Computed values

According to DD-PBE0 on HSE06 geometries, substitutional Cu on the Mg site in MgO (charge +1, spin 1, about Oh symmetry, nucleus: Mg with 6 O at 2.08 to 2.11 Å, 2.98 Å from the atom with the most spin, mean of 12 alike) (remark: the sign means little, as η is near 1) has a ²⁵Mg quadrupolar coupling constant CQ of -1.01 MHz.